[r2SCAN meta-GGA] Nb3W4 (0001) (No. 166), 12.9-Å-thick slab: density of states within about 0.2 eV of the Fermi level = 0.701 states/eV per atom
[DFT (PBEsol)] AgIn (10-10) (No. 191), 13.1-Å-thick slab (remark: doubtful): density of states within about 0.2 eV of the Fermi level = 0.384 states/eV per atom